Calculated properties

According to harmonic transition-state theory on rev-vdW-DF2, the reaction SiH2Br* → SiHBr* + H* on Si-terminated Mo3Si(110) (remark: this method missed its lab check on barriers) has a log10(kf/s⁻¹) at 200 °C of 9.7, a log10(kf/s⁻¹) at 300 °C of 10.3, a log10(kf/s⁻¹) at 400 °C of 10.7 and a log10 of the backward rate constant in site⁻¹ s⁻¹ at 300 °C and unit coverages of 11.3.
According to r2SCAN+rVV10, monoclinic (P21/c) Hf0.5Zr0.5O2 with La on 6.25% of the cation sites and compensating vacancies on 1.56% of the O sites (clamped to the polar phase's (001) plane at 0% biaxial strain, in its own lowest orientation, one quasi-random Hf15Zr15La2O63 cell) has a Bader charge of La (average) of 2.13 e, a Bader charge of Hf (average) of 2.72 e, a Bader charge of Zr (average) of 2.67 e and a Bader charge of O (average) of -1.35 e.
According to r2SCAN, a Ga atom (bonded to 4 O at 1.81 to 1.88 Å) in amorphous InGaZnO4 of low density (4.75 g/cm³) (defect-free, quenched sample 5) (remark: such values missed their lab check; a learned potential made the glass) has a ⁷¹Ga quadrupolar coupling constant C_Q of 16.9 MHz and an asymmetry ηQ of the quadrupole coupling tensor of 0.82.
At the LDA on r2SCAN geometries level, the I2 stacking fault on (0001) in Re (space group P63/mmc, #194) (biaxially compressed by 2% in the plane) (remark: not checked against measurements) shows a planar fault energy of 236 mJ/m².
According to a collision-limit estimate on ωB97M(2)//PBE0-D3(BJ) with Lindemann falloff, the gas-phase reaction SiH3N(CH3)2 → SiH3NCH3 + CH3 (remark: not checked against measurements) has a lg(k_upper / s⁻¹) at 300 °C, 100 Pa of N2 of -13.6.
According to HSE06, interstitial Ar in ZrSiO4 (space group I41/amd) (remark: the carriers may be the host's own; a lower state may be missing; the guest may have taken a host atom's site; the host's gap may be too narrow; this method missed its lab check) has a trap level Et − Ev (2+/0) of 1.72 eV and a trap depth Ec − Et (2+/0) of 4.73 eV.
At the r2SCAN+rVV10 on rev-vdW-DF2 geometries level, an ordered monolayer of the carboxylic acid C13H26O2 (R-COOH → RCOO* + ½ H2, R = dodecyl) on bare Co(0001) substrate (3.81 molecules/nm², 1 per cell) (remark: this kind of calculation missed its lab check; such changes were mostly too negative) shows a work function shift ΔΦ on coating of -1.48 eV.
According to harmonic transition-state theory on RPBE//rev-vdW-DF2, the reaction CH2C(C)N* → CH2CC* + N* on Al-terminated Al3Ta(110) has a log10(kf/s⁻¹) at 200 °C of -0.2, a log10(kf/s⁻¹) at 300 °C of 2.3, a log10(kf/s⁻¹) at 400 °C of 4.0 and a log10 of the backward rate constant in site⁻¹ s⁻¹ at 300 °C and unit coverages of 5.6.
At the ωB97M-V/SMD//B3LYP-D4 level, the aqueous cleavage of the Hf-N bond of Hf(NH2)3-NHHf(NH2)3 (a cluster model of a nitrogen-rich nitride of Hf) by acid hydrolysis with H3O⁺ (hydrolysis in 1 M etchant with 3 extra explicit solvent waters) (remark: this method missed its lab check; the metal has fewer neighbors than in many solids, so may react far more easily than its film; the metal may hold too few waters; ωB97M-V's barriers on metals are below measured ones; forms with a further bridge, which can be much lower, were left out) shows a ΔG‡ at 25 °C (maximum rise in G from the reactants or any prior minimum) of 35.9 kJ/mol and a decadic logarithm of the Eyring–Polanyi rate per bond in s⁻¹ at 25 °C with etchant at 1 mol dm⁻³ of 6.5.
At the LAK + Landauer transport level, the C11b WSi2 (411) twin boundary (remark: the same calculation in r2SCAN missed its lab check on pure metals' clean boundaries; sensitive to the cell, as the crystal has few channels) shows an AR of 26.7 fΩ m², an average probability of electron reflection of 77.6 % and a Landauer conductance per unit cross-sectional area of 0.02903 ×10¹⁵ S/m².
At the r2SCAN+rVV10 level, a single Ir adatom at a B-type step on Ir(111) with Al in every other edge site (remark: the adatom is metastable, as it's lower once it enters or rearranges the surface; the added element's arrangement is assumed) shows a first-neighbor distance to Ir at the foot of the step of 2.45 angstrom, a QTAIM charge at the foot of the step of -0.54 e and a Hirshfeld spin moment, absolute value, at the step's foot of 0.08 μB.
At the rev-vdW-DF2 level, the H-elimination step cyclo[C(CHCH2)CHCHCHCH]* → cyclo[C(CHCH)CHCHCHCH]* + H* on a CoAl(110) slab with Al/Co termination shows a dTS(C-H), breaking bond of 1.68 angstrom, a TS imaginary mode frequency with a frozen slab (absolute value) of 710 cm-1, a net Bader charge of the adsorbate at the transition state of -1.48 e and a ΔZPE‡ (forward) of -0.17 eV.
According to r2SCAN, antipolar orthorhombic Pbca Hf0.25Zr0.75O2 with 4.69% uncompensated O vacancies on the O sites (stress-free, Zr24Hf8O61 SQS supercell, one configuration) (remark: not checked against measurements) has a ΔE vs. Pca2_1 of -15.2 meV per formula unit.
At the r2SCAN+rVV10 level, RuO4 adsorbed on α-cristobalite SiO2(101) with 4.9 single silanols per nm² (1.63 nm² cell) shows a closest O···H contact, O of the molecule to H of the surface of 2.14 angstrom and a net Bader charge on the adsorbed molecule of -0.02 e.
At the RPBE on rescaled r2SCAN geometries level, the V_Al–H complex in Ni2Al3 (space group P-3m1, #164) (energetically preferred site on the Al sublattice) (remark: not checked against measurements; includes the vacancy's move to another kind of site) shows a log10 of the vacancy-to-host-atom ratio at which half of the hydrogen is trapped at 100 °C of -10.3, a log10 of the vacancy-to-host-atom ratio at which half of the hydrogen is trapped at 400 °C of -6.3 and a log10 of the vacancy-to-host-atom ratio at which half of the hydrogen is trapped at 800 °C of -4.5.
At the scalar-relativistic r2SCAN level, a free pair of neutral chlorine and scandium atoms (lowest-lying state found, central collision (b = 0), energy in the centre-of-mass frame) (remark: not checked against measurements) shows a minimum approach distance at an energy of 1000 eV of 0.4622 angstrom and a minimum approach distance at an energy of 3000 eV of 0.3011 angstrom.